First-principles data

Task: estimate the DFT-HSE06 result for NbTe2 (P63/mmc) (layer: kind 2 of 2).
Answer: theoretical Eg (monolayer) 0.41 eV